## CuRhAsO6 in P-31c
HSE06 results
calculated band gap: 0.08 eV

## BaCaMgSbAs in Cmc21
HSE06 results
calculated band gap: 1.12 eV

## CuCr2O4 in I41/amd
HSE06 results
calculated band gap: 2.12 eV

## Ag8TeSe6 in Pmn21
HSE06 results
calculated band gap: 0.30 eV